When CrITe (R3m) is calculated with r2SCAN+rVV10 fit to orders, Monte Carlo, the magnetic ordering temperature from energy mapping is 196 K.
We ran r2SCAN+rVV10 fit to orders, Monte Carlo on ClCrN (Pmmn) and found that its magnetic ordering temperature from energy mapping is 944 K.